| compound | symmetry | method | result |
|---|---|---|---|
| Al₉La₃Pd₂ | Immm | r2SCAN, with independent particles | film extinction coefficient at 193 nm 2.24; real part of the film's complex refractive index at 193 nm 1.02; thickness for OD 3 at 193 nm 50 nm |
| GaPrZn | P6₃/mmc | r2SCAN, with independent particles | film extinction coefficient at 193 nm 2.23; real part of the film's complex refractive index at 193 nm 1.03 |
| Gd2Mo3O12 | C2/c | r2SCAN+U with the gap of HSE06, with independent particles | film extinction coefficient at 193 nm 1.11; real part of the film's complex refractive index at 193 nm 2.25 |
| AgCdSb | F-43m | r2SCAN+rVV10, with independent particles | film extinction coefficient at 193 nm 1.71; real part of the film's complex refractive index at 193 nm 0.82; thickness for OD 3 at 193 nm 67 nm |
| Ni3In | Pm-3m | r2SCAN, with independent particles | film extinction coefficient at 193 nm 1.74; real part of the film's complex refractive index at 193 nm 1.42 |
| SbSe₄Te | P1̄ | r2SCAN+rVV10 with the gap of HSE06, with independent particles | film extinction coefficient at 193 nm 1.63; real part of the film's complex refractive index at 193 nm 1.65 |
| Pr6OsO12 | R-3 | r2SCAN with the gap of HSE06, with independent particles | film extinction coefficient at 193 nm 0.25; real part of the film's complex refractive index at 193 nm 2.44 |
| Ba₂CuLiN₂ | P4₂/mnm | r2SCAN+rVV10, with independent particles | film extinction coefficient at 193 nm 1.20; real part of the film's complex refractive index at 193 nm 1.62 |
| InSbSn | P3m1 | r2SCAN+rVV10, with independent particles | film extinction coefficient at 193 nm 1.98; real part of the film's complex refractive index at 193 nm 0.72; thickness for OD 3 at 193 nm 58 nm |
| La5Te7 | C2/m | r2SCAN+rVV10, with independent particles | film extinction coefficient at 193 nm 2.00; real part of the film's complex refractive index at 193 nm 1.52; thickness for OD 3 at 193 nm 54 nm |
| Cr₈Rh | I4/mmm | r2SCAN, with independent particles | film extinction coefficient at 193 nm 2.41; real part of the film's complex refractive index at 193 nm 0.85; thickness for OD 3 at 193 nm 47 nm |
| BiSbSnZn | R3m | r2SCAN+rVV10, with independent particles | film extinction coefficient at 193 nm 2.04; real part of the film's complex refractive index at 193 nm 0.82 |